Calculated properties

Formula; Space group; Functional; Computed widest band gap in the vicinity of the Fermi level [eV]; Computed occupied-unoccupied gap [eV]
SbAs3Te6; P21/m; HSE06+D3(BJ); 0.649; 0.649